Computed values

With RPBE//rev-vdW-DF2, we obtain for IrCp(CO)2 adsorbed on Ir(211) (remark: the same calculation in rev-vdW-DF2 missed its lab check on binding energies; a pose with a barely broken bond is lower; some starts fell apart, so it may be short-lived) a Gibbs free energy change on adsorption (harmonic) at 200 °C and 10 Pa of -1.18 eV, a Gibbs free energy change on adsorption (harmonic) at 300 °C and 10 Pa of -0.87 eV and a Gibbs free energy change on adsorption (harmonic) at 400 °C and 10 Pa of -0.57 eV.
With transition-state theory with Eckart tunneling on PW6B95-D3(BJ)//ωB97X-D3(BJ), we obtain for the gas-phase reaction Mo(CO)5 + Si(OH)(CH3)(OSiH3)2 → MoH(OSi(CH3)(OSiH3)2)(CO)5 (second reactant: a molecular model of a silanol beside a methyl; surface modeled: a low-k organosilicate) (remark: not checked against measurements) a log10 of the high-pressure-limit rate constant (cm³ molecule⁻¹ s⁻¹) at 100 °C of -26.0, a log10 of the high-pressure-limit rate constant (cm³ molecule⁻¹ s⁻¹) at 200 °C of -24.1, a log10 of the high-pressure-limit rate constant (cm³ molecule⁻¹ s⁻¹) at 300 °C of -22.8 and a log10 of the high-pressure-limit rate constant (cm³ molecule⁻¹ s⁻¹) at 400 °C of -21.8.
Calculations on F on O's site in amorphous In-Ga oxide (In:Ga = 1:1) (at an O site originally bonded to In at 2.05 Å, In at 2.06 Å, In at 2.09 Å) with HISS (remark: a learned potential made the glass; not checked against measurements; one site in one model; the ion has left its site, so it's more like an interstitial near a neutral vacancy) yield a transition level (+/−) below E_c of -0.32 eV.
Calculations on a nitrogen–carbon defect pair (N_O–C_O) in α-quartz silica (charge 0, spin 1/2, about C1 symmetry, nucleus: Si with 3 O at 1.62 to 1.64 Å and 1 C at 1.86 Å, 1.86 Å from the atom with the most spin) with PBEsol on HSE06 geometries yield a Voronoi spin population of the atom of 0.025 electrons.